Computed values

HSE predicts that Cu$_{2}$ZnSiSe$_{2}$S$_{2}$ (C2) has a calculated band gap of 2.05 eV.

r2SCAN+rVV10 gives Y$_{3}$O$_{3}$SeF (R-3m) a density of 5.34 g/cm³, an energy above competing phases of 55 meV/atom and a cohesive energy of 6.84 eV/atom.

the study of a defect (r2SCAN, against HSE06's band edges) predicts that interstitial Ag in MgAl2O4 (P4122) has a defect's formation energy in mid-gap, under the growth that favours it of 7.34 eV and a mid-gap cost of interstitial Ag from its element of 7.34 eV.

r²SCAN predicts that Ru3Ta7O20 (Cmmm) has a density of 9.08 g/cm³, an energy above competing phases of 124 meV/atom, a cohesive energy of 6.93 eV/atom and a states at Fermi level of 0.08 per eV per atom.

r²SCAN gives ordered HfGa$_{0.5}$Al$_{0.5}$ (P2$_{1}$/c) a shear modulus of 77 GPa and a Young's modulus of 193 GPa.

HSEsol predicts that K$_{40}$Cu$_{7}$AsO$_{16}$Se$_{8}$ (Fmm2) has an energy of formation of -1.16 eV per atom.

RPBE gives Mg$_{2}$Rh$_{3}$Sb$_{2}$(11-20) surface (R3m) an adsorption energy of H by RPBE of -0.45 eV.

r2SCAN+U predicts that a neutral O-site vacancy in Fe$_{13}$Ti$_{7}$O$_{30}$ (P1) has a change of the net moment by a vacancy of -2 μB.